Task: estimate the r²SCAN result for the Pd_Al defect in ordered In0.125Al0.875N (Cm, No. 8) (alloy with ordered site occupancy, 2a crystallographic site with 4 adjacent nitrogen atoms, 1.91 Å away on average) (remark: the spin is unsure).
Answer: local moment on the Pd atom (charge +2, in its PAW sphere) 0.40 μB, local moment on the Pd atom (charge +1, in its PAW sphere) 0.82 μB, local moment on the Pd atom (charge 0, in its PAW sphere) 1.32 μB, local moment on the Pd atom (charge -1, in its PAW sphere) 1.04 μB and local moment on the Pd atom (charge -2, in its PAW sphere) 0.62 μB

Task: estimate the r2SCAN-D4//ωB97X-D3(BJ) result for gaseous Y(OAc)3 (name: tris(acetato)yttrium) (remark: not checked against measurements; the ion is at best metastable).
Answer: adiabatic electron affinity -0.11 eV and anion vertical detachment energy 0.63 eV